- OH-covered SiO2 (0001) surface (α-quartz model) with 9.7 silanediol-type hydroxyls per nm², counted as OH, etch step (*O)SiF3 + HF(g) → *OH + SiF4(g) (HF breaking the last Si-O back bond, with a neighbouring group of the surface as the proton's relay; once the site has reacted with 1 HF), 1.44 nm² cell: ωB97M-V//r2SCAN+rVV10 (remark: r2SCAN+rVV10 missed its lab check on barriers; a higher saddle may lie on the way) forward activation barrier starting from the adsorbed reactant 1.02 eV, ETS relative to the separated reactants 0.52 eV, barrier for the reverse step, starting from the adsorbed products 1.10 eV
- adsorbate-free Si(001)-2×1 with SB steps in the rebonded configuration, reaction SiH4(g) → SiH3* + H* (dissociative adsorption) at the two atoms of the upper terrace's last dimer (bare Si and bare Si), 4.73 nm² cell: r2SCAN+rVV10 (remark: this method missed its lab check on barriers; the steps were kept buckled, though a level form with spins is lower in some methods) surface reaction barrier from the adsorbed reactant, E_act 0.38 eV, TS energy vs. separated reactants -0.06 eV, ΔE‡_rev 2.08 eV, overall reaction barrier, maximum energy rise from any state to a subsequent state 0.38 eV